NH$_{4}$H$_{2}$PBr$_{2}$ (C2/m) was studied in r2SCAN+D4, where its formation energy from the elements equals -0.4 eV/atom. Within r2SCAN meta-GGA, TlIn$_{2}$AlF$_{6}$ (I4/mmm) is found to have a formation energy from the elements of -2.6 eV/atom. BiAsO$_{4}$ (I4$_{1}$/a) was studied in DFT (PBE), where its formation energy from the elements equals -1.3 eV/atom. When BiAsO4 (phase not stated) is measured, the formation enthalpy is -795.21 kJ/mol (298.15 K). K2NaFeO2 (P42/mnm) was studied in r2SCAN meta-GGA, where its formation energy from the elements equals -1.2 eV/atom. Within r2SCAN+rVV10, CuMn$_{3}$Se$_{4}$ (I-42m) is found to have a formation energy from the elements of -0.7 eV/atom. Within r2SCAN meta-GGA, Na6MnN3 (P63/mcm) is found to have a formation energy from the elements of -0.2 eV/atom. Within DFT (PBE), BaIn$_{2}$Te$_{4}$ (Cccm) is found to have a formation energy from the elements of -0.8 eV/atom. Within r2SCAN meta-GGA, Hf$_{3}$V$_{2}$Si$_{3}$ (P6$_{3}$/mcm) is found to have a formation energy from the elements of -0.8 eV/atom. Within r2SCAN meta-GGA, LaPd$_{2}$Sb$_{2}$ (P4/nmm) is found to have a formation energy from the elements of -1.0 eV/atom. Gd$_{3}$Mg$_{8}$Bi$_{8}$ (R-3m) was studied in r2SCAN+rVV10, where its formation energy from the elements equals -0.5 eV/atom. Within DFT (PBE), tetragonal Mn$_{2}$RhSn (I-4m2) is found to have a formation energy from the elements of -0.1 eV/atom. NaAlS$_{2}$ (Pna2$_{1}$) was studied in r2SCAN meta-GGA, where its formation energy from the elements equals -1.4 eV/atom. Within r2SCAN+U, Li$_{2}$FeF$_{4}$ (C2/m) is found to have a formation energy from the elements of -2.8 eV/atom. (CNCl)$_{2}$(C$_{2}$Cl$_{4}$) (C2/m) was studied in r2SCAN+D4, where its formation energy from the elements equals 0.1 eV/atom. Within r2SCAN+rVV10, Na$_{2}$ZnSiS$_{4}$ (Pmn2$_{1}$) is found to have a formation energy from the elements of -1.1 eV/atom. CaF$_{2}$·6H$_{2}$O (R-3) was studied in r2SCAN+D3, where its formation energy from the elements equals -1.5 eV/atom. CaRuRhP$_{2}$ (P4/nmm) was studied in r2SCAN meta-GGA, where its formation energy from the elements equals -1.0 eV/atom. OsIrB$_{2}$ (P-6m2) was studied in r2SCAN meta-GGA, where its formation energy from the elements equals -0.2 eV/atom. Within r2SCAN meta-GGA, r-BS is found to have a formation energy from the elements of -0.5 eV/atom. Within r2SCANh, Li$_{4}$BrCl$_{3}$ (I-42m) is found to have a formation energy from the elements of -2.0 eV/atom. Within r2SCAN meta-GGA, Sc$_{2}$NiSi$_{2}$ (C2/m) is found to have a formation energy from the elements of -0.9 eV/atom. Within r2SCAN meta-GGA, Be$_{4}$ReN$_{5}$ (I-4) is found to have a formation energy from the elements of -0.8 eV/atom. TiVFeSb (F-43m) was studied in r2SCAN meta-GGA, where its formation energy from the elements equals -0.1 eV/atom. Within r2SCAN+rVV10, H$_{4}$Si$_{6}$CO$_{12}$ (R-3m) is found to have a formation energy from the elements of -2.4 eV/atom.